formula, symmetry, system, theory, remark, result
interstitial O in a non-crystalline In-Ga-Zn mixed oxide (In:Ga:Zn = 1:2:1 by moles of metal), -, "at a site where it rests at charge 0 as a peroxide ion, with O bonded to Ga at 1.91 Å, Zn at 1.94 Å, and O bonded to Ga at 1.87 Å", HSE, "a learned potential made the glass; not checked against measurements, and a related check on crystals missed; a single hole may be bound too weakly; one site in one model", effective correlation energy U -0.45 eV
"H-transfer step from adsorbed CHCHCHCHCH to the Mo(110) surface, CHCHCHCHCH* → CHCHCCHCH* + H*", -, -, RPBE//rev-vdW-DF2, not checked against measurements, reaction energy (each species adsorbed separately) -0.38 eV
gas-phase reaction Sn(CF3)Cl3 → Sn(CF3)Cl2 + Cl, -, -, r2SCAN-D4//PBE0-D3(BJ), -, bond dissociation enthalpy at 298 K 345.1 kJ/mol
InGaZnO4, No. 10, "Hf–O complex (Hf_In–O_i), with its cations ordered, in its lowest form at each charge", HSE, not checked against measurements, "change in formation energy at a hydrostatic volume change of -1.5% (charge -1, Fermi level at the valence band top) 48 meV; change in formation energy at a hydrostatic volume change of +1.5% (charge -1, Fermi level at the valence band top) -49 meV; change in formation energy at -2% biaxial strain in the (001) plane (charge -1, Fermi level at the valence band top) 335 meV; change in formation energy at +2% biaxial strain in the (001) plane (charge -1, Fermi level at the valence band top) -346 meV; change in formation energy at -1% strain under uniaxial stress along [100] (charge -1, Fermi level at the valence band top) 19 meV; change in formation energy at +1% strain under uniaxial stress along [100] (charge -1, Fermi level at the valence band top) -16 meV"
Ga vacancy with added H near the interface of amorphous SiO2 on amorphous InGaZnO4 (model 2), -, 2.4 Å into the amorphous InGaZnO4 from interface 1, HISS, one site in one model; the defect moves or rebonds away from this site; includes a wider rearrangement of the stack; its depth differs with its charge; not checked against measurements, binding energy (positive if bound) relative to a free H atom (charge -1 before and after) 3.74 eV
amorphous In-Ga-O with In:Ga = 1:1, -, "In atom (bonded to 5 O at 2.02 to 2.25 Å), defect-free, quenched sample 2", HSE06 on r2SCAN geometries, "such values missed their lab check, which had only other elements; a learned potential made the glass; the sign means little, as η is near 1", quadrupole coupling C_Q of ¹¹⁵In 354 MHz
an isolated pair of neutral Be and Mg atoms, -, "lowest electronic state found, spin-unrestricted", scalar-relativistic r2SCAN, -, expectation value of S² (0.25 Å apart) 2.05; expectation value of S² (0.3 Å apart) 2.55; expectation value of S² (0.35 Å apart) 2.01; expectation value of S² (0.4 Å apart) 2.01; expectation value of S² (0.45 Å apart) 2.01; expectation value of S² (0.5 Å apart) 2.01
gas-phase reaction AlF3(NMe3) → AlF3 + NMe3, -, -, a collision-limit estimate on ωB97M(2)//PBE0-D3(BJ), not checked against measurements, log10 of an upper bound on the high-pressure rate constant in s⁻¹ (200 °C) -2.6; log10 of an upper bound on the high-pressure rate constant in s⁻¹ (300 °C) 1.0; log10 of an upper bound on the high-pressure rate constant in s⁻¹ (400 °C) 3.6